r2SCAN predicts that the 13 O atoms (those within 4 Å of the defect) at interstitial H (charge -1; as H on metal; nearest metals Ga at 1.6 Å, In at 2.6 Å, Zn at 2.7 Å, In at 3.4 Å and Ga at 3.6 Å) in amorphous InGaZnO4 of low density (4.75 g/cm³) (remark: not checked against measurements; a learned potential made the glass; usually not the lowest form at this charge; without the cell's charged background, about 0.2 eV higher per unit of positive charge) has a mean initial-state O 1s binding-energy shift (relative to the same atoms without the defect) of -0.17 eV. HSE06 at r²SCAN's lattice gives N on O's site next to Sr on Hf's site in HfO2 (Pca21) (charge 0, at a 3-fold site of O, C1 symmetry) a bond length N-O (at the defect) of 1.375 Å. B2GP-PLYP-D3(BJ)//ωB97X-D3(BJ) predicts that the gas-phase dissociation Rh(EtCp)(CO) → Rh(EtCp) + CO (remark: not checked against measurements; a ground state's spin is unsure) has a bond dissociation energy at 0 K of 2.42 eV. r2SCAN predicts that Ti-site Ir in amorphous Ti₃₅Al₁₅N₅₀ (mean value over the sites sampled) (remark: not checked against measurements; a learned potential made the glass; some hops don't start from their lowest state; sites were chosen for an easy hop of the host's atom) has a barrier to hop into a neighbouring Ti vacancy of 0.66 eV. PBE0-D3(BJ)//ωB97X-D3(BJ) gives the gas-phase dissociative electron attachment e⁻ + BCl3(PH3) → BCl3⁻ + PH3 (remark: not checked against measurements) a thermochemical threshold energy at 0 K of -0.25 eV. PBE0-D3(BJ)//ωB97X-D3(BJ) gives gaseous Ni(CO)2(SMe2) (name: dicarbonyl(dimethyl sulfide)nickel) (remark: not checked against measurements; the double hybrid and the other functionals disagree) a vertical ionization energy of 7.27 eV and an adiabatic ionization energy of 6.73 eV. CCSD(T)//ωB97X-D3(BJ) gives electron-impact dissociative attachment of PdO(OH) gas forming Pd(OH) and O⁻ (remark: not checked against measurements) a thermochemical threshold energy at 0 K of 1.44 eV. RPBE//rev-vdW-DF2 gives the conversion of adsorbed CH₂CHC and adsorbed oxygen into adsorbed CHCHC and adsorbed OH on Rh(111) an activation barrier from the separately adsorbed reactants of 1.42 eV. r2SCAN gives ZnCu₂Zr₃ (Fd3̄m) (r2SCAN-optimized geometry) a ballistic conductance per area (across the (001) plane) of 0.409 ×10¹⁵ S/m², a ballistic conductance per area (across the (110) plane) of 0.406 ×10¹⁵ S/m² and a ballistic conductance per area (across the (111) plane) of 0.410 ×10¹⁵ S/m². LAK on r²SCAN geometries gives a Ga atom (bonded to 4 O; 3.05 Å from the defect) at an O vacancy holding two H (charge 0; as two H on metals; the missing O was bonded to 1 Ga and 3 Zn; nearest metals Ga at 1.8 Å, Zn at 2.0 Å, Zn at 2.2 Å, Zn at 2.2 Å and Ga at 3.0 Å) in amorphous InGaZnO_x (In/Ga/Zn molar ratio 1/3/2) (remark: such values missed their lab check; a learned potential made the glass) a quadrupole coupling C_Q of ⁷¹Ga of 16.2 MHz. DD-PBE0 on HSE06 geometries gives substitutional Al on the Si site complexed with interstitial H in sinoite (disilicon dinitride oxide) (+1 charge state, S = 1/2, symmetry close to C1) a net spin on all the Al atoms of 0.00 electrons, a net spin on all the H atoms of 0.00 electrons, a net spin on all the N atoms of 0.94 electrons, a net spin on all the O atoms of 0.07 electrons and a net spin on all the Si atoms of -0.01 electrons. r²SCAN with HSE06 band edges predicts that F on O's site in monoclinic ZrO2 (P21/c) (on the 4e site with 3 Zr + 1 O neighbours at a mean 2.21 Å, in the growth that favours it most, with chemical potentials relative to the elements of -4.97 eV for F and -5.42 eV for O) (remark: not checked against measurements) has a formation energy with Fermi level at valence band top (charge +1) of -4.26 eV and a formation energy with Fermi level in mid gap of -1.66 eV. r2SCAN gives antipolar o-HfO₂ (Pbca) with 3.12% Sr cation substitution compensated by 1.56% vacancies on the O sublattice (polar-phase (001) in-plane lattice, ε∥ = -3%, this phase in its lowest-energy epitaxial orientation, single quasirandom Hf₃₁SrO₆₃ supercell) (remark: not checked against measurements) an energy relative to the polar Pca21 film of -88.2 meV per formula unit. r²SCAN+rVV10//rev-vdW-DF2 gives the surface reaction CH₂OH(a) → CH₂(a) + OH(a) on (Sc,Si)-terminated ScSi(010) in the c < a < b axis convention (remark: not checked against measurements; the program warned about an electronic state) a reaction energy (each species adsorbed separately) of -1.31 eV. r2SCAN gives an Ta atom inserted into amorphous Cu₅₀Ta₅₀ (geometry-optimized from the largest cavities, site average) (remark: this method missed its lab check; a learned potential made the glass; other atoms move most in some hops; single hops understate the barrier to diffusion) a barrier of the easiest single hop of 1.38 eV. r²SCAN+rVV10 predicts that Sn-substituted HfO₂ (monoclinic, P21/c) with a Sn cation fraction of 6.25% (polar-phase (111) in-plane lattice, ε∥ = -2%, this phase in its lowest-energy epitaxial orientation, single quasirandom Hf₃₀Sn₂O₆₄ supercell) (remark: the monoclinic phase is strongly distorted) has a mean Born effective charge of Sn of 4.42 e, a mean Born effective charge of Hf of 5.16 e and a mean Born effective charge of O of -2.56 e. r²SCAN+rVV10 predicts that one Ru atom adsorbed on bare NiSi(010) (Pnma, b < a and b < c) (including reactive configurations with the surface) (remark: this method missed its lab check; it reacts with the surface, and a lower structure may well be missing; the thin slab distorts; the surface is metastable, as it has a lower form) has a binding energy against the free atom (positive if bound) of 7.02 eV. PBE0-D3(BJ)//ωB97X-D3(BJ) gives the gas-phase silylation Mo(CH2CHCH2)Cp(CO)2 + SiH4 → Mo(SiH3)Cp(CO)2 + CH3CHCH2 (remark: not checked against measurements) a reaction enthalpy at 298 K of 39.3 kJ/mol. a collision-limit estimate on r²SCAN-D4//PBE0-D3(BJ) gives the gas-phase reaction Ga(OiPr) → Ga + OiPr (remark: not checked against measurements) a log10 of an upper bound on the high-pressure rate constant in s⁻¹ (200 °C) of -27.0, a log10 of an upper bound on the high-pressure rate constant in s⁻¹ (300 °C) of -19.4 and a log10 of an upper bound on the high-pressure rate constant in s⁻¹ (400 °C) of -14.1. BEEF-vdW on rescaled rev-vdW-DF2 geometries predicts that Mo(111) with one Mo atom 0.7 Å below the surface replaced by Ru (remark: the same calculation in rev-vdW-DF2 missed its lab check on pure metals) has a substitution energy (Ru taken from solid Ru, Mo returned to solid Mo) of 0.06 eV and a segregation energy (from the like site 5.2 Å deep, negative if this site is favored) of -0.48 eV. ωB97M-V//r²SCAN+rVV10 predicts that the reaction Hf(acac)* + F* + Sn(acac)2(g) → Hf(acac)2* + SnF(acac)(g) at a top Hf atom (originally bonded to already come out onto the surface, 6.3 Å from its site, and has 6 F) on F-terminated m-HfO₂(1̄11) (18.3 F nm⁻²) (rebuilt surface geometry, in-plane cell area 1.31 nm²) (remark: not checked against measurements; the surface has many rebuilt forms, and lower ones may exist; the surface is metastable, as it has a lower form) has a reaction energy of the ligand's uptake of -1.04 eV. rev-vdW-DF2 gives CH3F adsorbed on Al/Co-terminated CoAl(110) a zero-point energy change on adsorption of 0.02 eV, a net Bader charge on the adsorbate of -0.07 e, a work function change on adsorption (one adsorbate per 0.91 nm²) of -0.62 eV and a highest harmonic wavenumber of the adsorbate of 3057 cm-1. ωB97M-V//PBE0-D3(BJ) predicts that the gas-phase reaction RhCp(C2H4)2 + H2 → RhH(C2H4)2 + CpH (remark: not checked against measurements) has a reaction enthalpy at 298 K of 166.3 kJ/mol, a Gibbs energy of reaction at 298 K and 1 bar of 148 kJ/mol, a Gibbs energy of reaction at 500 K and 1 bar of 135 kJ/mol and a Gibbs energy of reaction at 700 K and 1 bar of 124 kJ/mol. HSE06 ΔSCF on r²SCAN+rVV10 geometries gives a B atom (bonded to 3 H, and to O of the surface) of intact adsorbed BH3 on amorphous SiO2 with 4.1 OH per nm² (coverage 0.69 per nm²) (remark: its lab check passed, but had no case like this; one small patch, and a learned potential made the glass; the surface is metastable, as it has a lower form; at best metastable, as a reacted form is lower) a core-level B 1s binding energy (from the vacuum level of the adsorbate-free surface, calibrated to one measured line) of 194.46 eV.